Computed values

Q: What does PBEsol give for the (11-20) surface of Fe3CoNi3 (space group R3m) (6.2 Å film)?
A: The calculated band gap is 0.00 eV.

Task: estimate the HSE06 result for the (0001) surface of Ru3Ir (space group P63/mmc) (8.6 Å film).
Answer: calculated band gap 0.00 eV

Q: What does HSE06 give for a (101) thin film of Ag4Ca5Zn (about 7 Å thick ({510} on the underlying cubic axes))?
A: The calculated band gap is 0.00 eV.

Q: What does LDA give for ordered PbSe0.4Te0.6 (space group Immm)?
A: The calculated band gap is 0.41 eV.

Q: What does PBEsol give for a (010) slab of Cl2FRb (space group Cm) (6.9 Å film)?
A: The calculated band gap is 2.54 eV.

Task: estimate the HISS result for the (010) surface of Mg3S2Se (space group Immm) (10.6 Å film).
Answer: calculated band gap 3.65 eV

Task: estimate the HSE06 result for the (100) surface of Ta2WB2 (space group P4/mbm) (18.2 Å film).
Answer: calculated band gap 0.00 eV

Q: What does HSE06 give for Ag6Au3NiRh2 (space group Cmmm)?
A: The calculated band gap is 0.00 eV.